| Formula | Space group | Case | Functional | Remark | Surface energy σ [J/m^2] |
|---|---|---|---|---|---|
| double perovskite TiMnLa2O6 | - | (010) slab | r2SCAN | - | 1.08 |
| tetragonal Sr2SbH | P4/mmm, no. 123 | (112) slab | r²SCAN+rVV10 | - | 0.72 |
| cubic SnCe3 | Pm-3m, no. 221 | (100) slab | r2SCAN | - | 0.90 |
| orthorhombic Hg2PmTe | Cmcm, no. 63 | (010) slab | r²SCAN+rVV10 | - | 0.68 |
| orthorhombic YBe2B5O11 | Pna21, no. 33 | (201) slab | r2SCAN | - | 1.13 |
| tetragonal IrFe6Si | P4/mmm, no. 123 | (102) slab | r2SCAN | - | 2.42 |
| tetragonal In5ZnHo | P4/mmm, no. 123 | (100) slab | r²SCAN+rVV10 | - | 0.76 |
| orthorhombic CrV12Si3 | Pmmm, no. 47 | (100) slab | r2SCAN | - | 2.58 |
| orthorhombic Ta2SbO6F | Imma, no. 74 | (110) slab | r2SCAN | perhaps lowered by a distortion | 0.35 |
| tetragonal Ga2SiTe | I-42d, no. 122 | (211) slab | r²SCAN+rVV10 | - | 0.84 |
| monoclinic Bi3O5 | C2/m, no. 12 | (11-1) slab | r2SCAN | perhaps lowered by a distortion | 0.37 |
| tetragonal InIrSc2 | P4/mmm, no. 123 | (110) slab | r2SCAN | - | 1.24 |
| Sc8HfN6 | R-3 | (01-18) surface | r2SCAN | - | 2.22 |
| Zr2Se | Pnnm | (310) surface | r2SCAN | - | 1.36 |
| trigonal ZnMgSeS | P3m1, no. 156 | (10-10) slab | r²SCAN+rVV10 | - | 0.62 |
| SrMg3SnN4 | Cm | (10-1) surface | r2SCAN | - | 1.24 |
| trigonal AlNi3O6 | P-3m1, no. 164 | (0001) slab | r2SCAN | - | 0.86 |
| tetragonal GaSiO3 | I41/a, no. 88 | (100) slab | r2SCAN | - | 0.92 |
| YMgAg | P-62m | (0001) surface | r2SCAN | - | 1.07 |
| orthorhombic scandium orthovanadate | Cmcm, no. 63 | (111) slab | r2SCAN | - | 0.85 |
| monoclinic potassium heptafluoroprotactinate(V) | C2/c, no. 15 | (10-1) slab | r2SCAN | - | 0.26 |
| tetragonal GaIr2CaSi | P4/nmm, no. 129 | (103) slab | r2SCAN | - | 1.57 |
| orthorhombic Zn2BaO3 | Immm, no. 71 | (110) slab | PBEsol | - | 0.85 |
| V5Ge3C | P63/mcm | (0001) surface | r2SCAN | - | 2.01 |
| rhombohedral Rh4Ru | R-3m, no. 166 | (01-12) slab | r2SCAN | - | 2.57 |
| monoclinic Be2MgSe3 | Cc, no. 9 | (101) slab | r2SCAN | - | 0.48 |
| TlBiP2Se6 | P21/c | (10-2) surface | r²SCAN+rVV10 | - | 0.33 |
| monoclinic Ga5As3Se3 | Cm, no. 8 | (13-3) slab | r2SCAN | - | 0.65 |
| rhombohedral Fe6Ta7 | R-3m, no. 166 | (10-11) slab | r2SCAN | - | 2.91 |
| orthorhombic Fe5YB2 | Immm, no. 71 | (100) slab | r2SCAN | - | 2.34 |
| trigonal CuErSe2 | P3m1, no. 156 | (10-12) slab | r2SCAN | - | 0.46 |
| monoclinic CrGaO3 | C2/c, no. 15 | (001) slab | r²SCAN+U | - | 1.39 |